Computed values

* CCF₂/Ir(111): optB88-vdW//rev-vdW-DF2 (remark: the same calculation in rev-vdW-DF2 missed its lab check) energy of formation from CH₄(g), HF(g) and H₂(g) 3.01 eV
* YF3(010), reaction Y(OCH3)2* + F* + CH3OH(g) → Y(OCH3)3* + HF(g) at a top Y atom (originally bonded to 8 F), 1.66 nm² cell: HSE06-D3(BJ)//r²SCAN+rVV10 (remark: not checked against measurements; a state may be metastable) reaction energy of ligand uptake 0.88 eV
* IGZO (InGaZnO₄) (P2/m), substitutional platinum impurity at the gallium site, cation-ordered structure, lowest-energy configuration for each charge state: r2SCAN (remark: the supercell may bias an open shell's anisotropy; not checked against measurements) minimum principal component of the elastic dipole tensor for q = 0 (positive = expansive) 2.9 eV, P2 (q = 0), elastic dipole tensor eigenvalue with P1 ≤ P2 ≤ P3 (positive for expansion) 5.7 eV, highest principal component of the elastic dipole tensor, P_max (charge state 0, positive for expansion of the host) 13.0 eV
* CuMg₂ (Fddd), a shortest, b intermediate, c longest: r2SCAN (remark: not checked against measurements) areal ballistic conductance for transport normal to the (001) plane 0.478 ×10¹⁵ S/m², areal ballistic conductance for transport normal to the (100) plane 0.591 ×10¹⁵ S/m², areal ballistic conductance for transport normal to the (010) plane 0.533 ×10¹⁵ S/m², areal ballistic conductance for transport normal to the (110) plane 0.569 ×10¹⁵ S/m², areal ballistic conductance for transport normal to the (101) plane 0.585 ×10¹⁵ S/m², areal ballistic conductance for transport normal to the (011) plane 0.518 ×10¹⁵ S/m²
* H-transfer step from adsorbed CH₃CHCH₂ to the Cu(111) surface, CH₃CHCH₂* → CH₃CHCH* + H*: rev-vdW-DF2 (remark: not checked against measurements) reaction energy for separately adsorbed reactants and products 0.57 eV
* gas-phase reaction PtO → Pt + O: rev-vdW-DF2//PBE0-D3(BJ) (remark: not checked against measurements; spin-orbit coupling is treated only roughly; a ground state's spin is unsure) enthalpy of reaction at 298 K 449.1 kJ mol⁻¹
* reaction TaF5(g) + 5 [Al(CH3)2Cl]2(g) → Ta(s) + 5 Al(CH3)2F(g) + 5 Al(CH3)Cl2(g) + 5 CH3(g): ωB97M(2) with measured sublimation enthalpies (remark: the same calculation in ωB97M-V missed its lab check) heat of reaction at 298 K (ΔH) 14.22 eV
* hafnon (hafnium silicate), substitutional tin impurity at the hafnium site, charge -2, atom: Si with 4 O at 1.60 to 1.64 Å, 3.0 Å from the defect: HSE06 ΔSCF on r²SCAN geometries (remark: such values missed their lab check; the frozen core may make Si's shifts 10 to 20% too large) Si 2p core-electron binding energy shift (ΔCEBE) relative to the pristine lattice -0.90 eV
* ligand substitution [Zn(H₂O)₆]²⁺ + SO₄²⁻ ⇄ [Zn(SO₄)(H₂O)₅]⁰ + H₂O in aqueous medium, ligand, in any protonation state: sulfate: DLPNO-CCSD(T)/CBS//B3LYP-D4 plus ωB97M-V/SMD solvation with no outer waters (remark: the same calculation in ωB97M-V/SMD missed its lab check; the method's mean absolute error on like measurements is 9.5 log units) log10 of the association constant at 25 °C 10.3
* wurtzite AlN doped with 33.3% Gd on the cation sites, (0001) film, +2% biaxial strain, one Al₃₂Gd₁₆N₄₈ SQS: r²SCAN+rVV10 (remark: not checked against measurements) ε⊥^S (static, E ⊥ c) 11.21, static k value along c at fixed strain 14.81
* bare CoSi2(111), ending in a Si-Co-Si trilayer, Co atom (in C2CoNO3; bonded to N and 2 C, and to Si and Co of the surface) of reacted Co(CO)3(NO) (split into C2CoNO3 (on Co and Si) and CO (on Co)), coverage 0.91 per nm²: RPBE ΔSCF on r²SCAN+rVV10 geometries (remark: not checked against measurements; other products may be lower; less sure for a transition metal in a compound) Co 2p3/2 binding energy shift vs. gaseous Co(CO)₃(NO) (reference Co bonded to N and 3 C) after adding the work function of the surface without the adsorbate -2.58 eV
* gaseous FeCp(SiH3)(CO), name: carbonyl(cyclopentadienyl)(silyl)iron: ωB97M-V without VV10//ωB97X-D3(BJ) (remark: not checked against measurements) isotropic static electronic polarizability 19.1 Å³
* the gas-phase dissociation SnCl3(dmae) → SnCl3 + dmae, dmae: 2-dimethylaminoethoxo: r²SCAN-D4//ωB97X-D3(BJ) (remark: not checked against measurements) bond dissociation energy D_0 3.29 eV
* intermediate 1 in the scission of the Si-Ge bond of SiGe (cluster model Si(OH)₃-GeH₃) by the OH⁻ anion in an aqueous medium, 3 further explicit waters, etchant at 1 mol/L, associative path; at this point: adduct: ωB97M-V/SMD//B3LYP-D4 Wiberg bond index of the Si–Ge bond to the leaving group 0.70, IAO net charge q(Si) of the central atom 1.63 e, IAO atomic charge on the departing Ge atom -0.03 e
* alpha-Si3N4 (P31c), Mg on Si's site, on the 6c site with 4 N neighbours at a mean 1.73 Å: HSE06 (remark: a further charge may be stable) max. stable charge state q 0.00 e, lowest charge state that is stable -2 e
* gas-phase dissociation MoOCl(OEt)⁺ → MoO(OEt)⁺ + Cl: ωB97M-V//ωB97X-D3(BJ) (remark: not checked against measurements) 0 K dissociation energy 3.69 eV